{"compound": "amorphous SiO2 with 4.1 OH per nm²", "system": "H2O adsorbed on a full inhibitor layer of butylphosphonic acid (bound by BuPO3H2 + OH* → PC4H10O3* + H2O; 3.4 per nm²), 1.45 nm² cell", "method": "transition-state theory on optB88-vdW//r²SCAN+rVV10", "remark": "r2SCAN+rVV10 missed its lab check on layers' densities and losses; one patch of a glass that a learned potential made; the slab has a lower form", "Arrhenius activation energy of molecular desorption (250 °C) [eV]": 0.83, "log10 of the rate constant of molecular desorption in s⁻¹ (150 °C)": 6.2, "log10 of the rate constant of molecular desorption in s⁻¹ (250 °C)": 8.1, "log10 of the rate constant of molecular desorption in s⁻¹ (350 °C)": 9.4, "log10 of the rate constant of molecular desorption in s⁻¹ (450 °C)": 10.3}
{"compound": "amorphous Al2O3 with no terminating surface groups", "system": "MoOCl4 adsorbed, in-plane cell area 1.11 nm²", "method": "transition-state theory on optB88-vdW//r²SCAN+rVV10", "remark": "not checked against measurements; one patch of a glass that a learned potential made; the adsorbed molecule has a nearly broken bond", "Arrhenius activation energy of molecular desorption (250 °C) [eV]": 2.14, "log10 of the rate constant of molecular desorption in s⁻¹ (150 °C)": -7.9, "log10 of the rate constant of molecular desorption in s⁻¹ (250 °C)": -3.0, "log10 of the rate constant of molecular desorption in s⁻¹ (350 °C)": 0.3, "log10 of the rate constant of molecular desorption in s⁻¹ (450 °C)": 2.7}
{"compound": "pristine Ru(0001)", "system": "tetrakis(dimethylamido)titanium adsorbed on a full inhibitor layer of aniline (bound by aniline → C6H6N* + ½ H2; 1.9 per nm²), in-plane cell area 1.57 nm²", "method": "transition-state theory on rev-vdW-DF2//r²SCAN+rVV10", "remark": "not checked against measurements; with estimated vibrations", "Arrhenius activation energy of molecular desorption (250 °C) [eV]": 0.70, "log10 of the rate constant of molecular desorption in s⁻¹ (150 °C)": 10.5, "log10 of the rate constant of molecular desorption in s⁻¹ (250 °C)": 12.1}
{"compound": "amorphous Si3N4 with surface densities of 4.3 NH2 and 4.3 NH per nm²", "system": "tricarbonyl(trimethylenemethane)ruthenium adsorbed on a full inhibitor layer of 1,2,4-triazole (bound by triazole + NH2* → C2H2N3* + NH3; 3.4 per nm²), less one molecule per cell,, in-plane cell area 1.16 nm²", "method": "transition-state theory on r²SCAN+rVV10", "remark": "not checked against measurements; one patch of a glass that a learned potential made; the slab has a lower form; with estimated vibrations", "Arrhenius activation energy of molecular desorption (250 °C) [eV]": 0.70, "log10 of the prefactor of molecular desorption in s⁻¹ (250 °C)": 17.6, "log10 of the rate constant of molecular desorption in s⁻¹ (150 °C)": 9.2, "log10 of the rate constant of molecular desorption in s⁻¹ (250 °C)": 10.8, "log10 of the rate constant of molecular desorption in s⁻¹ (350 °C)": 11.9}
{"compound": "bare W(110)", "system": "(cyclopentadienyl)tris(dimethylamido)hafnium adsorbed on a full inhibitor layer of thiophene (bound by thiophene → C4H4S*; 2.7 per nm²), 1.48 nm² cell", "method": "transition-state theory on rev-vdW-DF2//r²SCAN+rVV10", "remark": "not checked against measurements; with estimated vibrations", "Arrhenius activation energy of molecular desorption (250 °C) [eV]": 0.75, "log10 of the rate constant of molecular desorption in s⁻¹ (150 °C)": 10.1, "log10 of the rate constant of molecular desorption in s⁻¹ (250 °C)": 11.8, "log10 of the rate constant of molecular desorption in s⁻¹ (350 °C)": 13.0}
{"compound": "pristine Mo(110)", "system": "Mo(CO)6 adsorbed on a full inhibitor layer of C6H6 (bound by C6H6 → C6H5* + ½ H2; 2.6 per nm²), less one molecule per cell,, in-plane cell area 1.54 nm²", "method": "transition-state theory on r²SCAN+rVV10", "remark": "not checked against measurements; the adsorbed molecule has taken so much charge that it has all but reacted; with estimated vibrations", "Arrhenius activation energy of molecular desorption (250 °C) [eV]": 4.91, "log10 of the prefactor of molecular desorption in s⁻¹ (250 °C)": 19.1, "log10 of the rate constant of molecular desorption in s⁻¹ (150 °C)": -39.4, "log10 of the rate constant of molecular desorption in s⁻¹ (250 °C)": -28.2, "log10 of the rate constant of molecular desorption in s⁻¹ (350 °C)": -20.6}
{"compound": "amorphous HfO2 with 6.7 OH per nm²", "system": "ZrCl4 adsorbed, 1.19 nm² cell", "method": "transition-state theory on rev-vdW-DF2//r²SCAN+rVV10", "remark": "not checked against measurements; includes a surface proton's move; one patch of a glass that a learned potential made", "Arrhenius activation energy of molecular desorption (250 °C) [eV]": 2.13, "log10 of the rate constant of molecular desorption in s⁻¹ (150 °C)": -6.5, "log10 of the rate constant of molecular desorption in s⁻¹ (250 °C)": -1.6, "log10 of the rate constant of molecular desorption in s⁻¹ (350 °C)": 1.7, "log10 of the rate constant of molecular desorption in s⁻¹ (450 °C)": 4.0}
{"compound": "clean (100) surface of TiN", "system": "bis(ethylcyclopentadienyl)ruthenium adsorbed on a full inhibitor layer of pyrrole (bound by pyrrole → C4H4N* + ½ H2; 3.9 per nm²), less one molecule per cell,, in-plane cell area 1.78 nm²", "method": "transition-state theory on r²SCAN+rVV10", "remark": "not checked against measurements; the adsorbed precursor has a lower state, perhaps behind a barrier; the inhibitors move aside, over an unknown barrier; with estimated vibrations", "Arrhenius activation energy of molecular desorption (250 °C) [eV]": 1.02, "log10 of the prefactor of molecular desorption in s⁻¹ (250 °C)": 18.2, "log10 of the rate constant of molecular desorption in s⁻¹ (150 °C)": 6.1, "log10 of the rate constant of molecular desorption in s⁻¹ (250 °C)": 8.4, "log10 of the rate constant of molecular desorption in s⁻¹ (350 °C)": 10.0}
{"compound": "hydroxylated m-ZrO2(-111) with 4.5 × 10¹⁴ bridging OH/cm²", "system": "HfCl4 adsorbed on a full inhibitor layer of butylphosphonic acid (bound by BuPO3H2 + OH* → PC4H10O3* + H2O; 4.5 per nm²), in-plane cell area 1.33 nm²", "method": "transition-state theory on r²SCAN+rVV10", "remark": "not checked against measurements; the reference layer relaxed to a lower form; with estimated vibrations", "Arrhenius activation energy of molecular desorption (250 °C) [eV]": 1.31, "log10 of the prefactor of molecular desorption in s⁻¹ (250 °C)": 17.3, "log10 of the rate constant of molecular desorption in s⁻¹ (150 °C)": 1.6, "log10 of the rate constant of molecular desorption in s⁻¹ (250 °C)": 4.7, "log10 of the rate constant of molecular desorption in s⁻¹ (350 °C)": 6.7}
{"compound": "Cu2O(100) with 5.6×10¹⁴ cm⁻² bridging OH (copper native oxide model)", "system": "bis(ethylcyclopentadienyl)ruthenium adsorbed on a full inhibitor layer of aniline (bound by aniline + OH* → C6H6N* + H2O; 4.2 per nm²), less one molecule per cell,, in-plane cell area 1.43 nm²", "method": "transition-state theory on optB88-vdW//r²SCAN+rVV10", "remark": "not checked against measurements; with estimated vibrations", "Arrhenius activation energy of molecular desorption (250 °C) [eV]": 0.88, "log10 of the rate constant of molecular desorption in s⁻¹ (150 °C)": 7.7, "log10 of the rate constant of molecular desorption in s⁻¹ (250 °C)": 9.7, "log10 of the rate constant of molecular desorption in s⁻¹ (350 °C)": 11.1}
{"compound": "pristine Cu(111)", "system": "(cyclopentadienyl)tris(dimethylamido)hafnium adsorbed on a full inhibitor layer of CF3COOH (bound by CF3COOH → C2O2F3* + ½ H2; 6.1 per nm²), less one molecule per cell,, in-plane cell area 1.48 nm²", "method": "transition-state theory on optB88-vdW//r²SCAN+rVV10", "remark": "not checked against measurements; the adsorbed precursor is ionized, so this holds only at about one per cell; with estimated vibrations", "Arrhenius activation energy of molecular desorption (250 °C) [eV]": 1.19, "log10 of the rate constant of molecular desorption in s⁻¹ (150 °C)": 4.9, "log10 of the rate constant of molecular desorption in s⁻¹ (250 °C)": 7.6, "log10 of the rate constant of molecular desorption in s⁻¹ (350 °C)": 9.4}
{"compound": "amorphous TiO2 surface with an OH density of 4.1 nm⁻²", "system": "tetrakis(dimethylamido)hafnium adsorbed on a full inhibitor layer of bis(dimethylamino)dimethylsilane (bound by SiMe2(NMe2)2 + H* → SiC4H12N* + C2H7N; 2.0 per nm²), less one molecule per cell,, in-plane cell area 1.46 nm²", "method": "transition-state theory on HSE06-D3(BJ)//r²SCAN+rVV10", "remark": "not checked against measurements; one patch of a glass that a learned potential made; with estimated vibrations", "Arrhenius activation energy of molecular desorption (250 °C) [eV]": 1.92, "log10 of the rate constant of molecular desorption in s⁻¹ (150 °C)": 0.1, "log10 of the rate constant of molecular desorption in s⁻¹ (250 °C)": 4.5, "log10 of the rate constant of molecular desorption in s⁻¹ (350 °C)": 7.4}
{"compound": "amorphous MoO3, OH coverage 4.1 nm⁻² (native MoOx model)", "system": "HfCl4 adsorbed on a full inhibitor layer of (dimethylamino)trimethylsilane (bound by SiMe3(NMe2) + H* → SiC3H9* + C2H7N; 2.7 per nm²), less one molecule per cell,, in-plane cell area 1.46 nm²", "method": "transition-state theory on optB88-vdW//r²SCAN+rVV10", "remark": "not checked against measurements; one patch of a glass that a learned potential made; with estimated vibrations", "Arrhenius activation energy of molecular desorption (250 °C) [eV]": 1.22, "log10 of the rate constant of molecular desorption in s⁻¹ (150 °C)": 2.4, "log10 of the rate constant of molecular desorption in s⁻¹ (250 °C)": 5.2, "log10 of the rate constant of molecular desorption in s⁻¹ (350 °C)": 7.1}
{"compound": "amorphous Ta2O5 surface with an OH density of 4.7 nm⁻²", "system": "(cyclopentadienyl)tris(dimethylamido)hafnium adsorbed, in-plane cell area 1.27 nm²", "method": "transition-state theory on rev-vdW-DF2//r²SCAN+rVV10", "remark": "not checked against measurements; one patch of a glass that a learned potential made; the slab has a lower form", "Arrhenius activation energy of molecular desorption (250 °C) [eV]": 1.52, "log10 of the rate constant of molecular desorption in s⁻¹ (150 °C)": 3.8, "log10 of the rate constant of molecular desorption in s⁻¹ (250 °C)": 7.3, "log10 of the rate constant of molecular desorption in s⁻¹ (350 °C)": 9.6, "log10 of the rate constant of molecular desorption in s⁻¹ (450 °C)": 11.3}
{"compound": "AlN(0001) with three NH2 and one NH3 per four surface Al atoms", "system": "aniline adsorbed, in-plane cell area 1.00 nm²", "method": "transition-state theory on ωB97M-V//r²SCAN+rVV10", "remark": "not checked against measurements; the polar slab has an unscreened field", "Arrhenius activation energy of molecular desorption (250 °C) [eV]": 0.62, "log10 of the rate constant of molecular desorption in s⁻¹ (150 °C)": 9.3, "log10 of the rate constant of molecular desorption in s⁻¹ (250 °C)": 10.7, "log10 of the rate constant of molecular desorption in s⁻¹ (350 °C)": 11.7, "log10 of the rate constant of molecular desorption in s⁻¹ (450 °C)": 12.3}